First-principles data

C dangling bond backed by three Si near the nitrided SiO2/4H-SiC interface on the polar faces, 0.9 Å into the 4H-SiC from interface 2, the C face, (000-1), of 4H-SiC against nitrided SiO2, total charge 0, reaction: C-H + H′2 → C-H′ + HH′ / r2SCAN+rVV10 (remark: one path at one site in one model; the same calculation in HSE06 missed its lab check) / energy of the initial state with respect to a lone neutral passivated site and a free H2 molecule: 0.92 eV / ΔETS relative to a lone neutral passivated DB and H2 gas: 3.37 eV / EFS relative to isolated neutral passivated site + H2(g): 0.92 eV